Calculated properties

Q: What does LDA give for a sheet of Bi2SSeTe?
A: The computed min. direct gap is 1.291 eV.

Q: What does r2SCAN give for YFeO$_{3}$ (#194) (biaxial ε$_{∥}$ = +1.5%, (0001) plane) (remark: not the ground state)?
A: The total magnetic moment per atom is 1.0 μ_B/atom.

Task: estimate the LDA result for VO$_{2}$ (#136) (cell parameters taken from SnO$_{2}$).
Answer: total magnetic moment per atom 0.3 μ_B/atom

Q: What does PBE give for InGa2AlO6 (R3) (+1.5% biaxial strain in the (0001) plane, other dimensions held)?
A: The CBM effective mass is 0.22 m_e.